Calculated properties

## amorphous In-Ga-Zn oxide (In:Ga:Zn = 2:3:1), O atom (bonded to 2 In, 1 Ga and 1 Zn; 3.77 Å from the defect) at interstitial H (charge -1; as a hydroxyl; nearest metals Zn at 2.2 Å, In at 2.4 Å, In at 2.6 Å, In at 2.8 Å and Ga at 3.3 Å)
LAK on r2SCAN geometries results
remark: such values missed their lab check; a learned potential made the glass; metals trap two of the electrons, and in HSE06 such forms are almost never as stable as charge +1
¹⁷O QCC (C_Q): -3.96 MHz

## amorphous indium gallium oxide with an atomic In:Ga ratio of 1:2, O atom (bonded to 3 In and 1 Ga; 3.69 Å from the defect) at interstitial H (charge +1; as a hydroxyl; nearest metals Ga at 2.3 Å, In at 2.4 Å, In at 2.6 Å, Ga at 2.7 Å and In at 2.9 Å)
r2SCAN results
remark: such values missed their lab check; a learned potential made the glass
¹⁷O QCC (C_Q): 1.34 MHz
quadrupolar asymmetry: 0.85

## amorphous In-Ga-Zn oxide (In:Ga:Zn = 3:2:1), O atom (bonded to 1 In and 2 Ga at 1.83 to 2.11 Å), defect-free, quenched sample 6
LAK on r2SCAN geometries results
remark: such values missed their lab check; a learned potential made the glass
¹⁷O QCC (C_Q): 4.54 MHz

## amorphous gallium zinc oxide with an atomic Ga:Zn ratio of 2:1, O atom (bonded to 2 Ga and 1 Zn; 3.07 Å from the defect) at interstitial H (charge +1; as a hydroxyl; nearest metals Ga at 2.5 Å, Ga at 2.6 Å, Ga at 2.7 Å, Zn at 2.9 Å and Ga at 2.9 Å)
r2SCAN results
remark: such values missed their lab check; a learned potential made the glass; includes a lasting rearrangement of the glass
¹⁷O QCC (C_Q): 5.03 MHz
quadrupolar asymmetry: 0.35